Calculations on the gas-phase reaction ScCl2(NH2) → ScCl2 + NH2 with PBE0-D3(BJ) yield a reactant Sc-N distance to the leaving group of 1.941 Å, a summed Wiberg-Mayer bond order to the departing ligand of 1.10, a relaxed force constant of the cleaved bond, before cleavage of 314 N/m, a net Bader charge on the leaving group in the reactant of -0.58 e and an electronic dissociation energy with fragments kept at their geometries in the reactant of 428 kJ/mol.